Task: estimate the MACE-MPA-0 (machine-learned potential) result for LaRhGe3 (I4mm, tetragonal) (biaxial ε_∥ = +1.5%, (110) plane).
Answer: energy relative to the unstrained cell 4.420 meV/atom and mean in-plane stress, positive in tension 2.308 GPa

Task: estimate the PET-OMAD-S (machine-learned potential) result for a sheet of PdNb2S6 (+3.6% biaxial strain in its plane).
Answer: energy relative to the unstrained cell 25.65 meV/atom and mean in-plane stress, positive in tension 3.313 N/m

Q: What does DFT-PBEsol give for cubic SrTiO3 (Pm-3m) (+3% biaxial strain in the (001) plane)?
A: The energy relative to the unstrained cell is 22.91 meV/atom and the mean in-plane stress, positive in tension is 10.02 GPa.

Task: estimate the DFT-PBEsol result for InGa2AlO6 (R3, rhombohedral) (uniaxially strained by -2% along [11-20]).
Answer: energy relative to the unstrained cell 3.570 meV/atom and uniaxial stress, positive in tension -5.386 GPa

Q: What does DFT-PBE give for rock salt PbSe (biaxial ε_∥ = +2%, (111) plane)?
A: The energy relative to the unstrained cell is 4.987 meV/atom and the mean in-plane stress, positive in tension is 1.322 GPa.

Task: estimate the DFT-PBEsol result for BiCu3S3 (R-3, rhombohedral) (biaxial ε_∥ = +0.8%, (0001) plane).
Answer: energy relative to the unstrained cell 0.847 meV/atom and mean in-plane stress, positive in tension 1.008 GPa

Q: What does GFN1-xTB (tight binding) give for rock salt PbTe (ε = +1.5% along [111], all other strain components zero)?
A: The energy relative to the unstrained cell is 2.499 meV/atom and the uniaxial stress, positive in tension is 1.738 GPa.

Task: estimate the MACE-MPA-0 (machine-learned potential) result for AuCuSn2 (Imm2, orthorhombic) (uniaxially strained by -1.5% along [010]).
Answer: energy relative to the unstrained cell 1.521 meV/atom and uniaxial stress, positive in tension -1.537 GPa